Simulation summary

Q: What does HSE06 give for neutral Zr_{Sn} in Zr5GaSn2 in C2/c (32-atom cell)?
A: The electronic DOS in a window of about ±0.4 eV centered on the Fermi energy is 0.687 states/eV per atom.

Q: What does r2SCAN give for Ca2Cu7Al3 in P2/m?
A: The electronic DOS in a window of about ±0.4 eV centered on the Fermi energy is 0.413 states/eV per atom.

Q: What does HSE06 give for Au5Ag6Ga in C2/m?
A: The electronic DOS in a window of about ±0.4 eV centered on the Fermi energy is 0.244 states/eV per atom.

Task: estimate the HSE06 result for vanadium substituting for tantalum in AlB2-type tantalum diboride in P6/mmm (1 in 8).
Answer: electronic DOS in a window of about ±0.4 eV centered on the Fermi energy 0.272 states/eV per atom

Task: estimate the PBEsol result for Zr6Ni2Si5Ge in P1 (far pair).
Answer: electronic DOS in a window of about ±0.4 eV centered on the Fermi energy 0.492 states/eV per atom

Q: What does PBEsol give for In substituting for Zn in HfCu4Zn4 in I4/mmm (1 in 12)?
A: The electronic DOS in a window of about ±0.4 eV centered on the Fermi energy is 0.333 states/eV per atom.

Q: What does PBEsol give for Ti2Ir2Sn in P4/mbm?
A: The electronic DOS in a window of about ±0.4 eV centered on the Fermi energy is 0.460 states/eV per atom.

Q: What does r2SCAN give for Pd_{Au} in Au2Cu13 in P-1 (1 in 4)?
A: The electronic DOS in a window of about ±0.4 eV centered on the Fermi energy is 0.288 states/eV per atom.

Task: estimate the PBEsol result for neutral V_{Zn} in Sc4IrCu2Zn in R-3m (32-atom cell).
Answer: electronic DOS in a window of about ±0.4 eV centered on the Fermi energy 0.738 states/eV per atom

Task: estimate the r2SCAN+SOC result for LaRuIrP2 in P4/nmm.
Answer: electronic DOS in a window of about ±0.4 eV centered on the Fermi energy 0.349 states/eV per atom

Task: estimate the PBEsol result for FeCo2Ni in P3m1 (remark: doubtful).
Answer: electronic DOS in a window of about ±0.4 eV centered on the Fermi energy 1.194 states/eV per atom, electron spin polarization in an energy window around EF -29.91 % and maximum atom-resolved spin moment 2.235 μ_B

Q: What does r2SCAN give for Ca4Ru4B3C in I4mm?
A: The electronic DOS in a window of about ±0.4 eV centered on the Fermi energy is 0.526 states/eV per atom, the Voigt–Reuss–Hill shear modulus is 30.85 GPa, the VRH-averaged elastic modulus E is 75.92 GPa and the E_mix (ref. CaRuB and CaRuC, both P4/nmm) is -6.215 meV/atom.

Q: What does r2SCAN give for Au_{Rh} in Cr2Rh in Fd-3m (1 in 8)?
A: The electronic DOS in a window of about ±0.4 eV centered on the Fermi energy is 0.847 states/eV per atom.

Task: estimate the HSE06 result for neutral V_{S} (site 2 of 3) in TaMoS3Te in Imm2 (24-atom cell) (remark: doubtful: the cells may differ in a second way, such as a distortion that only some of them made, so their differences needn't come from the stated change).
Answer: electronic DOS in a window of about ±0.4 eV centered on the Fermi energy 0.290 states/eV per atom

Task: estimate the r2SCAN+SOC result for a neutral Ti vacancy (site 3 of 3) in Ti5Ga2N3 in R-3m (40-atom cell).
Answer: electronic DOS in a window of about ±0.4 eV centered on the Fermi energy 0.405 states/eV per atom

Task: estimate the SCAN+rVV10 result for a neutral Pt-on-Al antisite in HfPtAl in P31m (27-atom cell).
Answer: electronic DOS in a window of about ±0.4 eV centered on the Fermi energy 0.466 states/eV per atom

Q: What does SG4 give for neutral V_{As} (site 1 of 2) in Sn4As3S in Cmmm (32-atom cell)?
A: The electronic DOS in a window of about ±0.4 eV centered on the Fermi energy is 0.386 states/eV per atom.

Task: estimate the vdW-DF-cx result for MoRh4 in I4/mmm.
Answer: electronic DOS in a window of about ±0.4 eV centered on the Fermi energy 1.149 states/eV per atom

Task: estimate the optB86b-vdW result for W3Cr2N5 in P-6m2.
Answer: electronic DOS in a window of about ±0.4 eV centered on the Fermi energy 0.695 states/eV per atom

Task: estimate the rMS-RPBEl result for MgPt2Ga in I4/mmm.
Answer: electronic DOS in a window of about ±0.4 eV centered on the Fermi energy 0.242 states/eV per atom

Task: estimate the PBEsol result for a neutral Au interstitial in Sr8Pd5Au in I-4 (28-atom cell).
Answer: electronic DOS in a window of about ±0.4 eV centered on the Fermi energy 0.455 states/eV per atom

Task: estimate the HSE06 result for neutral V_{Pd} in TaPdCu4 in F-43m (24-atom cell).
Answer: electronic DOS in a window of about ±0.4 eV centered on the Fermi energy 0.380 states/eV per atom

Q: What does HSE03 give for Zn_{Si} in D88 Zr5Si3 (1 in 12)?
A: The electronic DOS in a window of about ±0.4 eV centered on the Fermi energy is 0.423 states/eV per atom.

Task: estimate the PBEsol result for LaAg4Sn in F-43m.
Answer: electronic DOS in a window of about ±0.4 eV centered on the Fermi energy 0.494 states/eV per atom

Q: What does r2SCAN+rVV10 give for Ti2NbCu12 in I4/m?
A: The electronic DOS in a window of about ±0.4 eV centered on the Fermi energy is 0.541 states/eV per atom.

Task: estimate the HSE06 result for Sn_{Al} (15-fold site) in Nb3CrAl2C2 in P3m1 (1 in 8).
Answer: electronic DOS in a window of about ±0.4 eV centered on the Fermi energy 0.323 states/eV per atom

Q: What does r2SCAN+SOC give for HfZrBi in I4mm?
A: The electronic DOS in a window of about ±0.4 eV centered on the Fermi energy is 0.699 states/eV per atom.

Q: What does HISS give for Sc5BiTe4 in Immm?
A: The electronic DOS in a window of about ±0.4 eV centered on the Fermi energy is 0.540 states/eV per atom.

Q: What does optB88-vdW give for IrSn2 in Fm-3m?
A: The electronic DOS in a window of about ±0.4 eV centered on the Fermi energy is 0.456 states/eV per atom.

Task: estimate the PBEsol result for TiCu2 in P6_3/mmc.
Answer: electronic DOS in a window of about ±0.4 eV centered on the Fermi energy 1.041 states/eV per atom, electron spin polarization in an energy window around EF 25.32 % and maximum atom-resolved spin moment 0.967 μ_B

Q: What does r2SCAN give for CaScIn6 in P4/mmm?
A: The electronic DOS in a window of about ±0.4 eV centered on the Fermi energy is 0.450 states/eV per atom.

Task: estimate the PBEsol result for a neutral F interstitial in Ag3VF8 in C222 (36-atom cell).
Answer: electronic DOS in a window of about ±0.4 eV centered on the Fermi energy 0.398 states/eV per atom